Calculated properties

HSE06 (partly with r2SCAN force constants) + T-matrix and Boltzmann transport run on α-Ga2O3, Si incorporated on the Ga sublattice (SiGa), N_defect = 1e20 cm^-3, charge state +1, free-carrier scattering omitted (remark: the same calculation in r2SCAN missed its lab check on dopants that give free carriers; the defect's scattering is probably a little low) finished: mode-averaged phonon-defect scattering rate at 1.5 THz with only the interatomic force constants (IFCs) perturbed = 0.43 ns⁻¹, mode-averaged phonon-defect scattering rate at 2 THz with only the interatomic force constants (IFCs) perturbed = 2.1 ns⁻¹, mode-averaged phonon-defect scattering rate at 3 THz with only the interatomic force constants (IFCs) perturbed = 35 ns⁻¹, mode-averaged phonon-defect scattering rate at 4 THz with only the interatomic force constants (IFCs) perturbed = 51 ns⁻¹, mode-averaged phonon-defect scattering rate at 6 THz with only the interatomic force constants (IFCs) perturbed = 30 ns⁻¹, mode-averaged phonon-defect scattering rate at 8 THz with only the interatomic force constants (IFCs) perturbed = 61 ns⁻¹
r2SCAN + T-matrix and Boltzmann transport run on monoclinic HfO2 in P21/c, #14, Li incorporated on the Hf sublattice (LiHf), N_defect = 1e20 cm^-3, charge state -3, free-carrier scattering omitted (remark: this method missed its lab check on dopants that give free carriers; the defect's scattering is probably a little low; the host's anharmonic force constants fit less well than usual; rough, as an atom is too loosely held to be harmonic) finished: mode-averaged phonon-defect scattering rate at 1.5 THz with only the interatomic force constants (IFCs) perturbed = 55 ns⁻¹, mode-averaged phonon-defect scattering rate at 2 THz with only the interatomic force constants (IFCs) perturbed = 70 ns⁻¹, mode-averaged phonon-defect scattering rate at 3 THz with only the interatomic force constants (IFCs) perturbed = 90 ns⁻¹, mode-averaged phonon-defect scattering rate at 4 THz with only the interatomic force constants (IFCs) perturbed = 87 ns⁻¹, mode-averaged phonon-defect scattering rate at 6 THz with only the interatomic force constants (IFCs) perturbed = 110 ns⁻¹, mode-averaged phonon-defect scattering rate at 8 THz with only the interatomic force constants (IFCs) perturbed = 110 ns⁻¹
r2SCAN + T-matrix and Boltzmann transport run on 4H-SiC, B incorporated on the C sublattice (BC), 1×10²⁰ neutral defects per cm³ on C k sites of the 4H polytype, 1 unpaired electron each (remark: this method missed its lab check; leaves out scattering by the defect's spin or reorientation; rough, as its electronic state depends on the k-points; the force constants are rough) finished: mode-averaged phonon-defect scattering rate at 2 THz with only the interatomic force constants (IFCs) perturbed = 0.57 ns⁻¹, mode-averaged phonon-defect scattering rate at 3 THz with only the interatomic force constants (IFCs) perturbed = 3.1 ns⁻¹, mode-averaged phonon-defect scattering rate at 4 THz with only the interatomic force constants (IFCs) perturbed = 11 ns⁻¹, mode-averaged phonon-defect scattering rate at 6 THz with only the interatomic force constants (IFCs) perturbed = 82 ns⁻¹, mode-averaged phonon-defect scattering rate at 8 THz with only the interatomic force constants (IFCs) perturbed = 110 ns⁻¹, mode-averaged phonon-defect scattering rate at 12 THz with only the interatomic force constants (IFCs) perturbed = 72 ns⁻¹
r2SCAN + T-matrix and Boltzmann transport run on C in Fd-3m, Pd on C's site, charge -1, 3 unpaired electrons, no free-carrier scattering, 1e20 defects/cm³ (remark: this method missed its lab check on dopants that give free carriers; leaves out scattering by the defect's spin or reorientation) finished: mode-averaged phonon-defect scattering rate at 4 THz with only the interatomic force constants (IFCs) perturbed = 0.25 ns⁻¹, mode-averaged phonon-defect scattering rate at 6 THz with only the interatomic force constants (IFCs) perturbed = 1.4 ns⁻¹, mode-averaged phonon-defect scattering rate at 8 THz with only the interatomic force constants (IFCs) perturbed = 5.2 ns⁻¹, mode-averaged phonon-defect scattering rate at 12 THz with only the interatomic force constants (IFCs) perturbed = 140 ns⁻¹, mode-averaged phonon-defect scattering rate at 16 THz with only the interatomic force constants (IFCs) perturbed = 140 ns⁻¹, mode-averaged phonon-defect scattering rate at 24 THz with only the interatomic force constants (IFCs) perturbed = 110 ns⁻¹
r2SCAN + T-matrix and Boltzmann transport run on zinc-blende Ge0.5Si0.5, Ga incorporated on the Ge sublattice (GaGe), ordered host, 1×10²⁰ defects per cm³ in charge state -1, excluding free-carrier scattering (remark: this method missed its lab check on dopants that give free carriers; the real, disordered material conducts heat much less well) finished: mode-averaged phonon-defect scattering rate at 0.5 THz with only the interatomic force constants (IFCs) perturbed = 0.00093 ns⁻¹, mode-averaged phonon-defect scattering rate at 1 THz with only the interatomic force constants (IFCs) perturbed = 0.014 ns⁻¹, mode-averaged phonon-defect scattering rate at 1.5 THz with only the interatomic force constants (IFCs) perturbed = 0.077 ns⁻¹, mode-averaged phonon-defect scattering rate at 2 THz with only the interatomic force constants (IFCs) perturbed = 0.35 ns⁻¹, mode-averaged phonon-defect scattering rate at 3 THz with only the interatomic force constants (IFCs) perturbed = 10 ns⁻¹, mode-averaged phonon-defect scattering rate at 4 THz with only the interatomic force constants (IFCs) perturbed = 9.5 ns⁻¹
PBEsol (partly with r2SCAN force constants) + T-matrix and Boltzmann transport run on In1 P1, O incorporated on the P sublattice (OP), N_defect = 1e20 cm^-3, charge state -1, free-carrier scattering omitted (remark: the same calculation in r2SCAN missed its lab check on dopants that give free carriers; the defect's scattering is probably a little low; from a small supercell, whose images affect the defect strongly) finished: mode-averaged phonon-defect scattering rate at 0.5 THz with only the interatomic force constants (IFCs) perturbed = 0.12 ns⁻¹, mode-averaged phonon-defect scattering rate at 1 THz with only the interatomic force constants (IFCs) perturbed = 3.6 ns⁻¹, mode-averaged phonon-defect scattering rate at 1.5 THz with only the interatomic force constants (IFCs) perturbed = 64 ns⁻¹, mode-averaged phonon-defect scattering rate at 2 THz with only the interatomic force constants (IFCs) perturbed = 57 ns⁻¹, mode-averaged phonon-defect scattering rate at 3 THz with only the interatomic force constants (IFCs) perturbed = 2.3 ns⁻¹
r2SCAN + T-matrix and Boltzmann transport run on Si, substitutional I atom (ISi), N_defect = 1e20 cm^-3, charge state +1, free-carrier scattering omitted (remark: this method missed its lab check on dopants that give free carriers; rough, as its electronic state depends on the k-points) finished: mode-averaged phonon-defect scattering rate at 1 THz with only the interatomic force constants (IFCs) perturbed = 0.41 ns⁻¹, mode-averaged phonon-defect scattering rate at 1.5 THz with only the interatomic force constants (IFCs) perturbed = 2.3 ns⁻¹, mode-averaged phonon-defect scattering rate at 2 THz with only the interatomic force constants (IFCs) perturbed = 9.5 ns⁻¹, mode-averaged phonon-defect scattering rate at 3 THz with only the interatomic force constants (IFCs) perturbed = 210 ns⁻¹, mode-averaged phonon-defect scattering rate at 4 THz with only the interatomic force constants (IFCs) perturbed = 170 ns⁻¹, mode-averaged phonon-defect scattering rate at 6 THz with only the interatomic force constants (IFCs) perturbed = 140 ns⁻¹
HSE06 (partly with r2SCAN force constants) + T-matrix and Boltzmann transport run on wurtzite ZnO in P63mc, F on O's site, charge +1, no free-carrier scattering, 1e20 defects/cm³ (remark: the same calculation in r2SCAN missed its lab check on dopants that give free carriers; the defect's scattering is probably a little low) finished: mode-averaged phonon-defect scattering rate at 1.5 THz with only the interatomic force constants (IFCs) perturbed = 0.47 ns⁻¹, mode-averaged phonon-defect scattering rate at 2 THz with only the interatomic force constants (IFCs) perturbed = 2.6 ns⁻¹, mode-averaged phonon-defect scattering rate at 3 THz with only the interatomic force constants (IFCs) perturbed = 37 ns⁻¹, mode-averaged phonon-defect scattering rate at 4 THz with only the interatomic force constants (IFCs) perturbed = 32 ns⁻¹
PBEsol (partly with r2SCAN force constants) + T-matrix and Boltzmann transport run on Ge, substitutional Mg atom (MgGe), N_defect = 1e20 cm^-3, charge state -2, free-carrier scattering omitted (remark: the same calculation in r2SCAN missed its lab check on dopants that give free carriers; the host's gap nearly or wholly closes in this functional; sensitive to a small gap between the defect's levels) finished: mode-averaged phonon-defect scattering rate at 0.5 THz with only the interatomic force constants (IFCs) perturbed = 0.17 ns⁻¹, mode-averaged phonon-defect scattering rate at 1 THz with only the interatomic force constants (IFCs) perturbed = 4.6 ns⁻¹, mode-averaged phonon-defect scattering rate at 1.5 THz with only the interatomic force constants (IFCs) perturbed = 190 ns⁻¹, mode-averaged phonon-defect scattering rate at 2 THz with only the interatomic force constants (IFCs) perturbed = 110 ns⁻¹, mode-averaged phonon-defect scattering rate at 3 THz with only the interatomic force constants (IFCs) perturbed = 63 ns⁻¹, mode-averaged phonon-defect scattering rate at 4 THz with only the interatomic force constants (IFCs) perturbed = 4.9 ns⁻¹
r2SCAN + T-matrix and Boltzmann transport run on alpha-Al2O3 in R-3c, #167, Re incorporated on the Al sublattice (ReAl), defect charge +1, spin moment 3 μB, concentration 1·10²⁰ cm⁻³, neglecting scattering by free electrons and holes (remark: this method missed its lab check on dopants that give free carriers; the defect's scattering is probably a little low; leaves out scattering by the defect's spin or reorientation) finished: mode-averaged phonon-defect scattering rate at 2 THz with only the interatomic force constants (IFCs) perturbed = 0.33 ns⁻¹, mode-averaged phonon-defect scattering rate at 3 THz with only the interatomic force constants (IFCs) perturbed = 1.8 ns⁻¹, mode-averaged phonon-defect scattering rate at 4 THz with only the interatomic force constants (IFCs) perturbed = 5.8 ns⁻¹, mode-averaged phonon-defect scattering rate at 6 THz with only the interatomic force constants (IFCs) perturbed = 26 ns⁻¹, mode-averaged phonon-defect scattering rate at 8 THz with only the interatomic force constants (IFCs) perturbed = 52 ns⁻¹, mode-averaged phonon-defect scattering rate at 12 THz with only the interatomic force constants (IFCs) perturbed = 110 ns⁻¹
r2SCAN + T-matrix and Boltzmann transport run on Ga1 In1 O4 Zn1 in R3m, #160, Li incorporated on the Ga sublattice (LiGa), ordered host, 1×10²⁰ defects per cm³ in charge state -2, excluding free-carrier scattering (remark: this method missed its lab check on dopants that give free carriers; the defect's scattering is probably a little low; the real, disordered material conducts heat much less well) finished: mode-averaged phonon-defect scattering rate at 0.5 THz with only the interatomic force constants (IFCs) perturbed = 0.043 ns⁻¹, mode-averaged phonon-defect scattering rate at 1 THz with only the interatomic force constants (IFCs) perturbed = 0.72 ns⁻¹, mode-averaged phonon-defect scattering rate at 1.5 THz with only the interatomic force constants (IFCs) perturbed = 4.8 ns⁻¹, mode-averaged phonon-defect scattering rate at 2 THz with only the interatomic force constants (IFCs) perturbed = 62 ns⁻¹, mode-averaged phonon-defect scattering rate at 3 THz with only the interatomic force constants (IFCs) perturbed = 47 ns⁻¹, mode-averaged phonon-defect scattering rate at 4 THz with only the interatomic force constants (IFCs) perturbed = 66 ns⁻¹
PBEsol (partly with r2SCAN force constants) + T-matrix and Boltzmann transport run on wurtzite AlN in P63mc, Be on Al's site, charge -1, no free-carrier scattering, 1e20 defects/cm³ (remark: the same calculation in r2SCAN missed its lab check on dopants that give free carriers; the defect's scattering is probably a little low) finished: mode-averaged phonon-defect scattering rate at 2 THz with only the interatomic force constants (IFCs) perturbed = 0.053 ns⁻¹, mode-averaged phonon-defect scattering rate at 3 THz with only the interatomic force constants (IFCs) perturbed = 0.38 ns⁻¹, mode-averaged phonon-defect scattering rate at 4 THz with only the interatomic force constants (IFCs) perturbed = 1.4 ns⁻¹, mode-averaged phonon-defect scattering rate at 6 THz with only the interatomic force constants (IFCs) perturbed = 11 ns⁻¹, mode-averaged phonon-defect scattering rate at 8 THz with only the interatomic force constants (IFCs) perturbed = 45 ns⁻¹, mode-averaged phonon-defect scattering rate at 12 THz with only the interatomic force constants (IFCs) perturbed = 110 ns⁻¹
r2SCAN + T-matrix and Boltzmann transport run on Ga1 N1, Fe incorporated on the Ga sublattice (FeGa), charge q = 0, 2S = 5, n_def = 1×10²⁰ cm⁻³ (remark: this method missed its lab check; leaves out scattering by the defect's spin or reorientation) finished: mode-averaged phonon-defect scattering rate at 1 THz with only the interatomic force constants (IFCs) perturbed = 0.011 ns⁻¹, mode-averaged phonon-defect scattering rate at 1.5 THz with only the interatomic force constants (IFCs) perturbed = 0.056 ns⁻¹, mode-averaged phonon-defect scattering rate at 2 THz with only the interatomic force constants (IFCs) perturbed = 0.17 ns⁻¹, mode-averaged phonon-defect scattering rate at 3 THz with only the interatomic force constants (IFCs) perturbed = 0.75 ns⁻¹, mode-averaged phonon-defect scattering rate at 4 THz with only the interatomic force constants (IFCs) perturbed = 2.6 ns⁻¹, mode-averaged phonon-defect scattering rate at 6 THz with only the interatomic force constants (IFCs) perturbed = 5.5 ns⁻¹